Calculated properties

Al₁₆Pd₇Ti₆ (space group #225) | DFT-r2SCAN | Ti 3d orbital occupancy per atom: 2.9 | centroid of the occupied Ti 3d PDOS (E_F = 0): -1.43 eV | Pd 4d orbital occupancy per atom: 9.3 | centroid of the occupied Pd 4d PDOS (E_F = 0): -4.79 eV | Al 3p orbital occupancy per atom: 2.3 | centroid of the occupied Al 3p PDOS (E_F = 0): -3.94 eV
GaCu₂La₂ (space group #71) | DFT-r2SCAN | Ga 4s orbital occupancy per atom: 1.2 | centroid of the occupied Ga 4s PDOS (E_F = 0): -6.40 eV | Ga 4p orbital occupancy per atom: 2.5 | centroid of the occupied Ga 4p PDOS (E_F = 0): -2.01 eV
Sc₆CoTe₅ (space group #12) | r²SCAN+rVV10 | Co 3d orbital occupancy per atom: 7.9 | centroid of the occupied Co 3d PDOS (E_F = 0): -1.98 eV | Sc 3d orbital occupancy per atom: 1.9 | centroid of the occupied Sc 3d PDOS (E_F = 0): -2.22 eV | Te 5s orbital occupancy per atom: 1.7 | centroid of the occupied Te 5s PDOS (E_F = 0): -12.06 eV
AlRu₆Sc₅ (space group #71) | DFT-r2SCAN | Sc 3d orbital occupancy per atom: 1.8 | centroid of the occupied Sc 3d PDOS (E_F = 0): -1.86 eV | Ru 4d orbital occupancy per atom: 7.6 | centroid of the occupied Ru 4d PDOS (E_F = 0): -1.69 eV | Al 3p orbital occupancy per atom: 2.1 | centroid of the occupied Al 3p PDOS (E_F = 0): -2.94 eV
MgAgRbS₂ (space group #67) | r²SCAN+rVV10 | Rb 4p orbital occupancy per atom: 6.0 | VBM-referenced center of mass of the occupied Rb 4p partial DOS: -10.83 eV | Ag 4d orbital occupancy per atom: 9.8 | VBM-referenced center of mass of the occupied Ag 4d partial DOS: -3.65 eV | S 3p orbital occupancy per atom: 5.2 | VBM-referenced center of mass of the occupied S 3p partial DOS: -2.10 eV
Ga₁₆Pt₇Zr₆ (space group #225) | DFT-r2SCAN | Ga 4p orbital occupancy per atom: 2.2 | centroid of the occupied Ga 4p PDOS (E_F = 0): -4.39 eV
In₃Au₄Si (space group #25) | DFT-r2SCAN | Si 3p orbital occupancy per atom: 2.7 | centroid of the occupied Si 3p PDOS (E_F = 0): -3.71 eV
SrFeZnGa2 (space group P4/mmm) | DFT-r2SCAN | Fe 3d orbital occupancy per atom: 7.0 | centroid of the occupied Fe 3d PDOS (E_F = 0): -2.60 eV | Zn 3d orbital occupancy per atom: 10 | centroid of the occupied Zn 3d PDOS (E_F = 0): -7.37 eV | Ga 4s orbital occupancy per atom: 1.4 | centroid of the occupied Ga 4s PDOS (E_F = 0): -6.40 eV
NpAgTlCl₆ (space group #163) | r²SCAN+U | Tl 6s orbital occupancy per atom: 2.0 | VBM-referenced center of mass of the occupied Tl 6s partial DOS: -3.40 eV | Tl 6p orbital occupancy per atom: 0.6 | Ag 4d orbital occupancy per atom: 9.9 | VBM-referenced center of mass of the occupied Ag 4d partial DOS: -1.56 eV | Np 6d orbital occupancy per atom: 2.1
MoMnSr₂O₆ (space group #87) | r²SCAN+U | Mn 3d orbital occupancy per atom: 5.1 | VBM-referenced center of mass of the occupied Mn 3d partial DOS: -2.64 eV | Mo 4d orbital occupancy per atom: 3.3 | VBM-referenced center of mass of the occupied Mo 4d partial DOS: -5.86 eV | O 2p orbital occupancy per atom: 5.1 | VBM-referenced center of mass of the occupied O 2p partial DOS: -3.81 eV
FePbTlBr₅ (space group #15) | r²SCAN+U+rVV10 | Tl 6s orbital occupancy per atom: 2.0 | VBM-referenced center of mass of the occupied Tl 6s partial DOS: -3.71 eV | Tl 6p orbital occupancy per atom: 0.8 | Pb 6s orbital occupancy per atom: 2.0 | VBM-referenced center of mass of the occupied Pb 6s partial DOS: -6.63 eV | Pb 6p orbital occupancy per atom: 1.4
In₂BaP₂ (space group #11) | r²SCAN+rVV10 | Ba 5p orbital occupancy per atom: 6.0 | VBM-referenced center of mass of the occupied Ba 5p partial DOS: -13.71 eV | In 5s orbital occupancy per atom: 1.1 | VBM-referenced center of mass of the occupied In 5s partial DOS: -5.91 eV | In 5p orbital occupancy per atom: 1.9 | P 3p orbital occupancy per atom: 4.2
Ta2Ni4Zn3 (space group P-3m1) | DFT-r2SCAN | Ta 5d orbital occupancy per atom: 4.4 | centroid of the occupied Ta 5d PDOS (E_F = 0): -3.03 eV | Ni 3d orbital occupancy per atom: 8.9 | centroid of the occupied Ni 3d PDOS (E_F = 0): -2.34 eV | Zn 3d orbital occupancy per atom: 9.9 | centroid of the occupied Zn 3d PDOS (E_F = 0): -7.57 eV
Ir₂RuSc₈ (space group #12) | DFT-r2SCAN | Sc 3d orbital occupancy per atom: 1.9 | centroid of the occupied Sc 3d PDOS (E_F = 0): -1.69 eV | Ru 4d orbital occupancy per atom: 7.6 | centroid of the occupied Ru 4d PDOS (E_F = 0): -2.15 eV | Ir 5d orbital occupancy per atom: 8.1 | centroid of the occupied Ir 5d PDOS (E_F = 0): -2.88 eV
In₄Bi₂S₉ (space group #11) | r²SCAN+rVV10 | S 3p orbital occupancy per atom: 4.6 | VBM-referenced center of mass of the occupied S 3p partial DOS: -2.05 eV
Zr3MoRh2 (space group P-3m1) | DFT-r2SCAN | Zr 4d orbital occupancy per atom: 2.9 | centroid of the occupied Zr 4d PDOS (E_F = 0): -2.54 eV | Mo 4d orbital occupancy per atom: 5.6 | centroid of the occupied Mo 4d PDOS (E_F = 0): -1.61 eV | Rh 4d orbital occupancy per atom: 8.3 | centroid of the occupied Rh 4d PDOS (E_F = 0): -3.23 eV
Ga₄Ni₂Co (space group #139) | DFT-r2SCAN | Co 3d orbital occupancy per atom: 7.9 | centroid of the occupied Co 3d PDOS (E_F = 0): -2.27 eV | Ni 3d orbital occupancy per atom: 8.9 | centroid of the occupied Ni 3d PDOS (E_F = 0): -2.36 eV | Ga 4s orbital occupancy per atom: 1.1 | centroid of the occupied Ga 4s PDOS (E_F = 0): -7.55 eV
C16H10F6N2O2Pd (space group P-1) | r²SCAN+rVV10 | N 2p orbital occupancy per atom: 3.6 | VBM-referenced center of mass of the occupied N 2p partial DOS: -5.78 eV | H 1s orbital occupancy per atom: 0.7 | VBM-referenced center of mass of the occupied H 1s partial DOS: -6.54 eV | Pd 4d orbital occupancy per atom: 8.6 | VBM-referenced center of mass of the occupied Pd 4d partial DOS: -2.14 eV
Lu5Si3O (space group I4/mcm) | DFT-r2SCAN | O 2p orbital occupancy per atom: 4.8 | centroid of the occupied O 2p PDOS (E_F = 0): -6.28 eV
LuBiO4 (space group I41/a) | DFT-r2SCAN | Lu 5d orbital occupancy per atom: 1.1 | VBM-referenced center of mass of the occupied Lu 5d partial DOS: -2.57 eV | Lu 4f orbital occupancy per atom: 14 | VBM-referenced center of mass of the occupied Lu 4f partial DOS: -1.49 eV | Bi 6s orbital occupancy per atom: 1.0 | VBM-referenced center of mass of the occupied Bi 6s partial DOS: -8.48 eV
La₃SbN (space group #194) | r²SCAN+rVV10 | La 5d orbital occupancy per atom: 2.0 | centroid of the occupied La 5d PDOS (E_F = 0): -2.13 eV | La 4f orbital occupancy per atom: 0.2 | centroid of the occupied La 4f PDOS (E_F = 0): -2.09 eV | Sb 5s orbital occupancy per atom: 1.5 | centroid of the occupied Sb 5s PDOS (E_F = 0): -9.46 eV
HgPdLa (space group #189) | DFT-r2SCAN | Hg 5d orbital occupancy per atom: 9.9 | centroid of the occupied Hg 5d PDOS (E_F = 0): -7.66 eV
IrCr₂B₂ (space group #58) | DFT-r2SCAN | Cr 3d orbital occupancy per atom: 5.0 | centroid of the occupied Cr 3d PDOS (E_F = 0): -2.46 eV | Ir 5d orbital occupancy per atom: 7.8 | centroid of the occupied Ir 5d PDOS (E_F = 0): -3.98 eV | B 2p orbital occupancy per atom: 2.6 | centroid of the occupied B 2p PDOS (E_F = 0): -5.02 eV
IrZnBa₃O₆ (space group #15) | DFT-r2SCAN | Ba 5p orbital occupancy per atom: 5.8 | VBM-referenced center of mass of the occupied Ba 5p partial DOS: -12.39 eV | Zn 3d orbital occupancy per atom: 9.9 | VBM-referenced center of mass of the occupied Zn 3d partial DOS: -6.36 eV | Ir 5d orbital occupancy per atom: 6.7 | VBM-referenced center of mass of the occupied Ir 5d partial DOS: -3.57 eV
FeAsTe (space group P21) | DFT-r2SCAN | Fe 3d orbital occupancy per atom: 7.1 | VBM-referenced center of mass of the occupied Fe 3d partial DOS: -1.26 eV | As 4s orbital occupancy per atom: 1.7 | VBM-referenced center of mass of the occupied As 4s partial DOS: -10.69 eV | As 4p orbital occupancy per atom: 3.5 | VBM-referenced center of mass of the occupied As 4p partial DOS: -3.12 eV
BaCuPO₄Cl (space group #19) | r²SCAN+U | O 2p orbital occupancy per atom: 5.1 | VBM-referenced center of mass of the occupied O 2p partial DOS: -3.25 eV | Cl 3p orbital occupancy per atom: 5.8 | VBM-referenced center of mass of the occupied Cl 3p partial DOS: -0.89 eV
ZnPt₃Fe₂ (space group #123) | DFT-r2SCAN | Fe 3d orbital occupancy per atom: 6.5 | centroid of the occupied Fe 3d PDOS (E_F = 0): -3.42 eV | Pt 5d orbital occupancy per atom: 9.1 | centroid of the occupied Pt 5d PDOS (E_F = 0): -3.69 eV | Zn 3d orbital occupancy per atom: 10 | centroid of the occupied Zn 3d PDOS (E_F = 0): -7.47 eV
Bi₉Ti₈ (space group #129) | DFT-r2SCAN | Ti 3d orbital occupancy per atom: 2.9 | centroid of the occupied Ti 3d PDOS (E_F = 0): -1.53 eV | Bi 6s orbital occupancy per atom: 1.8 | centroid of the occupied Bi 6s PDOS (E_F = 0): -11.21 eV | Bi 6p orbital occupancy per atom: 3.5 | centroid of the occupied Bi 6p PDOS (E_F = 0): -2.99 eV
LaNiPdGe2 (space group P4/nmm) | DFT-r2SCAN | La 5d orbital occupancy per atom: 2.2 | centroid of the occupied La 5d PDOS (E_F = 0): -2.73 eV | La 4f orbital occupancy per atom: 0.2 | centroid of the occupied La 4f PDOS (E_F = 0): -1.98 eV | Ni 3d orbital occupancy per atom: 8.8 | centroid of the occupied Ni 3d PDOS (E_F = 0): -2.12 eV
Co₁₂Sc₂As₇ (space group #174) | DFT-r2SCAN | Sc 3d orbital occupancy per atom: 2.0 | centroid of the occupied Sc 3d PDOS (E_F = 0): -2.58 eV | Co 3d orbital occupancy per atom: 7.9 | centroid of the occupied Co 3d PDOS (E_F = 0): -2.12 eV | As 4s orbital occupancy per atom: 1.6 | centroid of the occupied As 4s PDOS (E_F = 0): -12.80 eV
InPdTi (space group #194) | DFT-r2SCAN | Ti 3d orbital occupancy per atom: 2.8 | centroid of the occupied Ti 3d PDOS (E_F = 0): -1.62 eV | Pd 4d orbital occupancy per atom: 9.3 | centroid of the occupied Pd 4d PDOS (E_F = 0): -3.62 eV | In 5s orbital occupancy per atom: 1.2 | centroid of the occupied In 5s PDOS (E_F = 0): -6.34 eV
BiN₃S₄Cl₄ (space group #2) | r²SCAN+rVV10 | S 3p orbital occupancy per atom: 3.1 | VBM-referenced center of mass of the occupied S 3p partial DOS: -4.12 eV | Cl 3p orbital occupancy per atom: 5.5 | VBM-referenced center of mass of the occupied Cl 3p partial DOS: -1.39 eV